{"formula": "EtSH adsorbed on Si(100)-(2×1), with one F on each dimer atom", "case": "coverage 0.85 per nm², intact", "xc": "HSE06-D3//r²SCAN+rVV10", "remark": "not checked against measurements", "adsorption energy (negative if bound) [eV]": -0.42}